Formula, Space group, Method, Result
triclinic AgZn3InO5, P1, r2SCAN, Debye temperature ΘD from the average sound velocity 295.7 K
rhombohedral ordered In0.5Al2.5N2As, R3, PBEsol, Debye temperature ΘD from the average sound velocity 434.0 K
monoclinic Sr4AgAs, P2/m, rVV10, Debye temperature ΘD from the average sound velocity 135.0 K
rhombohedral MgBiO3, R-3, PBEsol, Debye temperature ΘD from the average sound velocity 430.5 K
tetragonal HfTiTaSn, P4mm, PBEsol, Debye temperature ΘD from the average sound velocity 277.3 K
monoclinic La2Ag2O5, C2/m, PBEsol, Debye temperature ΘD from the average sound velocity 324.8 K
hexagonal ordered LaCuSb0.5P0.5, P-6m2, PBEsol, Debye temperature ΘD from the average sound velocity 321.6 K
monoclinic Ba2HgS2Br2, C2/m, HISS+SOC, Debye temperature ΘD from the average sound velocity 99.95 K
Y2RuPtZn, Imm2, PBEsol, Debye temperature ΘD from the average sound velocity 256.9 K
orthorhombic Rb2TaCl3F, Immm, PBEsol, Debye temperature ΘD from the average sound velocity 201.3 K
rhombohedral SrLaPSe, R3m, PBEsol, Debye temperature ΘD from the average sound velocity 291.6 K
rhombohedral SrPd2In, R-3m, PBEsol, Debye temperature ΘD from the average sound velocity 219.4 K
rhombohedral Ta2WB6, R-3m, PET-OMAD-S (machine-learned potential), Debye temperature ΘD from the average sound velocity 584.5 K
tetragonal ordered Cd0.2Zn0.8Te0.8S0.2, I-4, PBEsol, Debye temperature ΘD from the average sound velocity 224.5 K
monoclinic K2MgZn2Se4, C2/m, PBEsol, Debye temperature ΘD from the average sound velocity 232.9 K
CaLa2Ir, R3m, PBEsol, Debye temperature ΘD from the average sound velocity 141.2 K
monoclinic Ba2CaSnTe4, P2/m, PBEsol, Debye temperature ΘD from the average sound velocity 192.5 K
rhombohedral Zr2GeC, R3m, HISS, Debye temperature ΘD from the average sound velocity 508.9 K
monoclinic KAgCdSe2, P2/c, PBEsol, Debye temperature ΘD from the average sound velocity 126.2 K
monoclinic Zn4Hg2Se2TeS3, C2, PBEsol, Debye temperature ΘD from the average sound velocity 227.0 K; hole effective mass (harmonic mean over directions) 0.147 m_0
orthorhombic ordered Hf0.5Zr0.5B2, Pmmm, r2SCAN, Debye temperature ΘD from the average sound velocity 811.2 K
tetragonal VW3, P4/mmm, HSE12, Debye temperature ΘD from the average sound velocity 379.4 K
triclinic NaAgHgSiSeTe3, P1, PET-OMat-S (machine-learned potential), Debye temperature ΘD from the average sound velocity 113.5 K
monoclinic Mg5HgO6, C2/m, HSE06, Debye temperature ΘD from the average sound velocity 589.6 K
CaPtAu2, P4/mmm, PBEsol, Debye temperature ΘD from the average sound velocity 226.6 K
PdCuSb2, P-3m1, PBEsol, Debye temperature ΘD from the average sound velocity 236.7 K
orthorhombic HfNbCSi, Pmn21, PBEsol, Debye temperature ΘD from the average sound velocity 409.5 K
orthorhombic ordered Ti0.25Hf0.75B, Pmm2, HSE06, Debye temperature ΘD from the average sound velocity 594.5 K
monoclinic NaBiS2, Pm, PBEsol, Debye temperature ΘD from the average sound velocity 221.6 K
rhombohedral RbRhSe2, R-3m, PBEsol, Debye temperature ΘD from the average sound velocity 260.8 K
TaPtAl, Imma, PBEsol, Debye temperature ΘD from the average sound velocity 397.7 K
trigonal Mg3HgZn2Te6, P3m1, PBEsol, Debye temperature ΘD from the average sound velocity 175.1 K